First-principles data

PBEsol gives a (100)-oriented Au2CaSi2 surface (I4/mmm) (film thickness 10.8 Å) an average DOS within approximately ±0.2 eV of the Fermi level of 0.418 states/eV per atom.

HISS gives a (001)-oriented Rh4YGe2 surface (P42/mnm) (film thickness 7.7 Å) an average DOS within approximately ±0.2 eV of the Fermi level of 0.584 states/eV per atom.